Computed values

According to PBEsol on r2SCAN+rVV10 geometries, the IrO2/o-Hf0.5Zr0.5O2/IrO2 stack in short circuit ((001)-oriented Pca2_1 film, O-terminated (100) electrodes) (8 cation planes thick, ordered alloy, rutile IrO2 strained to fit the film, abrupt single-domain model, polarization counted from cubic fluorite, with 1/2 O removed and 1/2 F added for each outermost cation at its top interface, polarized toward the top interface) (remark: not checked against measurements; an electrode reconstructed; the film became distorted at an interface; the reference film became distorted at an interface) has an electron barrier shift ΔΦe at the upper interface (nonstoichiometric minus stoichiometric) of 0.12 eV. According to DD-PBE0 on HSE06 geometries, molybdenum on the gallium site in β-gallia (+2 charge state, spin-1/2, at the Ga site with 6 O neighbors at an average distance of 2.00 Å, near-Cs symmetry) has a net unpaired spin on all gallium atoms combined of 0.04 electrons, a net unpaired spin on all molybdenum atoms combined of 0.82 electrons and a net unpaired spin on all oxygen atoms combined of 0.14 electrons.